Simulation summary

| Crystal | Space group | Case | Theory | Ionization energy [eV] |
|---|---|---|---|---|
| (010)-oriented Li$_2$PbGeS$_3$Se surface | Cm | 9.2 Å film | DFT-r2SCAN | 5.4 |
| (010)-oriented Y$_2$ScIn$_3$Se$_6$ surface | C2/m | 6.0 Å film | HISS | 4.2 |
| (001)-oriented CsLiCl$_2$ surface | P4/nmm | 9.4 Å film | HISS | 7.3 |
| GaSe$_2$ | P-1 | two-dimensional crystal, 2 layers | r2SCAN+D3(BJ) | 4.9 |